Computed values

formula; space group; system; theory; remark; result
free pair of neutral neon and silicon atoms; -; lowest electronic state found; scalar-relativistic r²SCAN; -; "gap from the lowest to the next electron configuration found with the atoms 0.1 Å apart 0.37 eV; gap from the lowest to the next electron configuration found with the atoms 2.2 Å apart 0.83 eV; gap from the lowest to the next electron configuration found with the atoms 2.4 Å apart 0.53 eV; gap from the lowest to the next electron configuration found with the atoms 2.6 Å apart 0.33 eV; gap from the lowest to the next electron configuration found with the atoms 2.8 Å apart 0.20 eV"
ion-pair production in the gas phase (e + SiH2(OH) → SiH(OH)⁺ + H⁻ + e); -; -; PBE0-D3(BJ)//ωB97X-D3(BJ); not checked against measurements; thermodynamic threshold (T = 0 K) 10.44 eV
bare β-Si3N4(0001); -; "surface N atom (bonded to 2 Si, and to C of the adsorbate; 0.4 Å below the adsorbate-free surface's top heavy atom) beside intact adsorbed RuCp2, coverage 0.67 per nm²"; HSE06 ΔSCF on r²SCAN+rVV10 geometries; "its lab check passed, but had no case like this; the surface is metastable, as it has a lower form; partly dissociated, with a bond stretched by over 18%"; "N 1s binding energy (referenced to the vacuum level of the adsorbate-free surface, calibrated to one measured line) 403.12 eV; XPS chemical shift of N 1s from the substrate component 0.47 eV"
Ru(0001), with a quarter layer of O in hcp hollows (2×2); -; "surface Ru atom (bonded to 9 Ru, and to N of the adsorbate; 1.1 Å below the adsorbate-free surface's top heavy atom) beside reacted SiH2(NMe2)2 (split into C4H12N2Si (on O and Ru) and 2 × H (on Ru)), coverage 0.99 per nm²"; PBEsol ΔSCF on r²SCAN+rVV10 geometries; "its lab check passed, but had no case like this; other products may be lower"; "Ru 3d5/2 core-level binding energy relative to EF (calibrated against one experimental peak) 279.95 eV; XPS chemical shift of Ru 3d5/2 from the substrate component -0.04 eV"
amorphous SiO2 with 4.1 OH/nm²; -; "reaction O-H* + MoO2Cl2 → O-MoO2Cl* + HCl at a full inhibitor layer of butanoic acid (bound by nPrCOOH + OH* → C4H7O2* + H2O; 3.4 per nm²), 1.45 nm² cell, gas at 10 Pa"; transition-state theory on r²SCAN+rVV10; "not checked against measurements; an unconfirmed saddle; one patch of a glass that a learned potential made; the separated products may be too high; the slab has a lower form; with estimated vibrations"; "log10 of the net rate per site in s⁻¹ at 250 °C, for this reaction in the absence of competing ones -8.4; log10 of the net rate per site in s⁻¹ at 400 °C, for this reaction in the absence of competing ones -6.7; log10 of the net rate per site in s⁻¹ at 550 °C, for this reaction in the absence of competing ones -5.6"
ZnInGaO4; R3m; Sn on Zn's site, ordered model, charge +2, no free-carrier scattering, 1e20 defects/cm³, averaged over directions; PBEsol (partly with r²SCAN force constants) + T-matrix and Boltzmann transport; "the same calculation in r2SCAN missed its lab check on dopants that give free carriers; the defect's scattering is probably a little low; the real, disordered material conducts heat much less well"; LTC at 300 K with the defect modelled solely by changes in interatomic force constants 21.2 W m-1 K-1
clean molybdenum (110) surface; -; "reaction Ru(tmm)(CO)3 → C7H5O3Ru* + H* (by C-H scission; Ru(tmm)(CO)3 = tricarbonyl(trimethylenemethane)ruthenium) at a full inhibitor layer of acetic acid (bound by AcOH → C2H3O* + O* + ½ H2; 3.9 per nm²), 1.54 nm² cell, gas at 10 Pa"; transition-state theory on optB88-vdW//r²SCAN+rVV10; "not checked against measurements; an unconfirmed saddle; the inhibitors move aside, over an unknown barrier; with estimated vibrations"; "Arrhenius activation energy at 250 °C, relative to the adsorbed state 0.55 eV; log k (base 10, k in s⁻¹) for the surface reaction from the adsorbed state at 250 °C 5.3; log10(k_rev/s⁻¹) at 250 °C 10.1; log10 of the probability of reaction per gas-surface collision at 250 °C -7.3"
Si(111):H with one H per top Si; -; etch step (*Si)SiH2(OH) → *Si(OH) + SiH2(g) (SiH2 leaving), 1.15 nm² cell; r²SCAN+rVV10; "this method missed its lab check on desorption; a structure isn't fully relaxed"; energy of reaction with the products at infinite separation 3.08 eV
pristine TiN(100); -; "C atom (bonded to 3 H and Ga; one of 2 alike) of intact adsorbed GaMe3, coverage 0.86 per nm²"; r²SCAN on r²SCAN+rVV10 geometries; -; "C Bader charge (ground state) -0.41 e; full span of initial-state C 1s XPS shifts within the set of like atoms (highest − lowest) 0.09 eV"
oxygen vacancy in amorphous indium–gallium oxide (In:Ga atomic ratio 3:1); -; mean over sites; HISS; "a learned potential made the glass; not checked against measurements; leaves out sites that trap nothing, so probably too deep for the whole film; some of its traps are shallow in r2SCAN, and may ionise in a larger cell"; "trap depth Ec − Et (2+/0) -0.12 eV; E_CBM − ε(+2/0), with any energy-lowering hop made in each charge state -0.35 eV; +2/0 charge transition level below the conduction-band edge, without any site change between charge states 0.10 eV"
Ir(111)-(2×2) with 0.25 ML of O in fcc sites; -; Mg atom (bonded to 6 C, and to O and Ir of the surface) of intact adsorbed MgCp2, coverage 0.98 per nm²; RPBE ΔSCF on r²SCAN+rVV10 geometries; "not checked against measurements; partly dissociated, with a bond stretched by over 18%"; core-level Mg 2p3/2 binding-energy shift (relative to Mg bonded to 10 C in gaseous MgCp2, after adding the adsorbate-free surface's work function) -0.37 eV
cubic CoSi; P213; freestanding 0.88-nm-thick (100)-oriented thin film, 16 atomic layers, both faces Co/Si-terminated and cut 0.87 Å above the next Co/Si layer; r2SCAN; "not checked against measurements; magnetic here, unlike the bulk, perhaps spuriously"; "energy ΔE above the bulk crystalline phase (T = 0 K) 0.301 eV/atom; (E − E_bulk)/A at 0 K (A the nominal surface area) 2.01 J/m^2"
3C-SiC; -; Rh incorporated on the Si sublattice; r2SCAN; -; "nearest-neighbour distance dNN of Rh (neighbour: C), charge +1 1.98 Å; displacement of Rh from the lattice site in charge state +1 0.01 Å; nearest-neighbour distance dNN of Rh (neighbour: C), charge 0 2.00 Å; displacement of Rh from the lattice site in charge state 0 0.01 Å"
GaN(0001) surface with 3/4 ML NH2 and 1/4 ML NH3 atop the surface Ga atoms; -; etch step *Ga + *NH2 + HF(g) → *Ga-F + NH3(g) (HF turning NH2 into NH3), 1.05 nm² cell; r²SCAN+rVV10; "not checked against measurements; a barrierless path may exist; a higher saddle may lie on the way; the polar slab has an unscreened field; the saddle covers only a later part of the step"; "activation barrier from the start of the path 1.08 eV; transition-state energy relative to the separated reactants 0.17 eV"
reaction AlHI(g) + e⁻ → AlI(g) + H⁻(g); -; -; ωB97M-V//ωB97X-D3(BJ); not checked against measurements; thermodynamic threshold (T = 0 K) 0.65 eV
Au_Se point defect in suspended monolayer 2H-MoSe2; -; -; r²SCAN+rVV10; not checked against measurements; formation energy when neutral (from fcc Au and solid Se) 3.23 eV
a single Cu adatom on Co(0001) with a quarter monolayer of S; -; -; RPBE; "the same calculation in r2SCAN+rVV10 missed its lab check on metal adatoms; the added element's arrangement is assumed"; adatom adsorption energy, E_ads = E(slab+atom) − E(slab) − E(atom) -2.713 eV
hydrogenated amorphous silicon, with 10% H (modelled as H12Si108); -; reaction Si-H + HF → Si-F + H2 of one molecule with one Si-H bond, at one 1.49 Å bond picked for a low transition state, with the attacked Si bonded to H at 1.49, H at 1.49, Si at 2.30 and Si at 2.30 Å, and the leaving H to Si at 1.49 Å, the 2nd of 2 such; transition-state theory on r²SCAN+rVV10; "not checked against measurements; a learned potential made the glass; other bonds change too; the highest of 2 saddles; no tunnelling or back reaction"; "log10 of the pre-exponential factor in s⁻¹ at 25 °C, including the zero-point contribution 12.7; log10(k/s⁻¹) at 400 °C, with the molecule already next to the bond 0.9; log10 of the pre-exponential factor in s⁻¹ at 400 °C, including the zero-point contribution 11.8; log10(k/s⁻¹) at 900 °C, with the molecule already next to the bond 5.3; log10 of the pre-exponential factor in s⁻¹ at 900 °C, including the zero-point contribution 11.5"
near-interfacial Si atom occupying one C site in a stack of SiO2 on the polar planes of 4H-SiC; -; 0.4 Å into the 4H-SiC from interface 2, the C face, (000-1), of 4H-SiC against SiO2, at a site bonded to 4 Si; r2SCAN; "one site in one model; one charge is only metastable; includes a wider rearrangement of the stack; the same calculation in HSE06 missed its lab check"; +2/+1 CTL referenced to the 4H-SiC VBM -1.50 eV
Si0.5Ge0.5(100)-(2×1), with one H on each dimer atom; -; "etch step (*Si)SiF3 + HF(g) + H2O(g) → *SiH + H2O(g) + SiF4(g) (HF breaking the last Si-Si back bond, with H2O as the proton's relay; once the site has reacted with 2 HF), at the Si that starts bonded to F at 1.58, F at 1.59, F at 1.59 and Si at 2.33 Å, whose 2.33 Å bond breaks, 1.22 nm² cell"; HSE06-D3(BJ)//r²SCAN+rVV10 with a ωB97M-V cluster correction; "not checked against measurements; one random arrangement of the alloy"; pre-reaction coadsorption energy of the two molecules (negative values indicate binding) -0.69 eV
a-HfO2 with 6.7 F/nm²; -; reaction F* + aniline → NHPh* + HF, 1.19 nm² cell, gas at 10 Pa; transition-state theory on rev-vdW-DF2//r²SCAN+rVV10; "not checked against measurements; one patch of a glass that a learned potential made; the slab has a lower form"; "kB T² d ln k_des/dT for the gaseous product at 250 °C 1.03 eV; common logarithm of k_des in s⁻¹ for the volatile product at 250 °C 6.1"
HF attack on SiCl(OH)2-Cl with Si–Cl cleavage in water; -; 3 further explicit waters, etchant at 1 mol/L, associative path; ωB97M-V/SMD//B3LYP-D4; this method missed its lab check; "gas-phase electronic contribution to the activation free energy at 25 °C 6.4 kJ mol⁻¹; solvation part of ΔG_act (continuum model, T = 25 °C) -16.5 kJ mol⁻¹; ZPE contribution to ΔG‡ at 25 °C 4.8 kJ mol⁻¹; ΔH‡_thermal (25 °C, excl. ZPE) -0.4 kJ mol⁻¹; −TΔ‡S (25 °C) 50.3 kJ mol⁻¹"
the aqueous cleavage of the Si-N bond of Si(OH)3-NHSiH3 (a cluster model of silicon nitride) by HF with acetic acid; -; 3 further explicit waters, etchant at 1 mol/L, its parts already together, associative path; ωB97M-V/C-PCM//B3LYP-D4; "this method missed its lab check; the change with temperature is unreliable; ωB97M-V's Si-N barriers are far below those from measured etch rates"; common logarithm of the transition-state theory (TST) rate per bond per second with 1 molar pre-associated etchant at 80 °C 5.7
P42/nmc tetragonal ZrO2 containing 3.12% magnesium and 3.12% molybdenum on the metal sites; -; stress-free, one quasi-random Zr30MgMoO64 cell; HSE06; the same calculation in r2SCAN+rVV10 missed its lab check; "average clamped static dielectric constant 46.3; minimum principal value of the static relative permittivity tensor at fixed strain 19.9; intermediate principal static dielectric constant at constant strain 58.1; greatest principal value of the static relative permittivity tensor at zero strain change 61.0"